Computed values

Within vdW-DF2, a neutral Se-on-S antisite defect (site 1 of 4) in WMo<sub>3</sub>S<sub>4</sub>Se<sub>2</sub>Te<sub>2</sub> [P3m1] (36-atom host supercell, chemical potentials taken from the elemental phases) (remark: doubtful: it includes the strain energy of another functional's geometry) is found to have an E<sub>form</sub> of 0.8 eV.